crystal; symmetry; functional; bulk modulus B_0 [GPa]
Cs2Sr2BiAs; #99; DFT-PBEsol; 16
TaNb3PN3; #8; PET-OMAD-S (machine-learned potential); 266
HfVGe4; #12; DFT-PBEsol; 129
TiPtSi; #62; PET-OMAD-S (machine-learned potential); 187
Cs2CdZn2O4; C2/m; MACE-MPA-0+D3(BJ) (machine-learned potential); 47
Ga3AlSeTe5; Cm; PET-OMat-S (machine-learned potential); 20
BaCaAsBr; #166; PET-OMat-S (machine-learned potential); 15
AgCu5; Cmmm; DFT-PBEsol; 157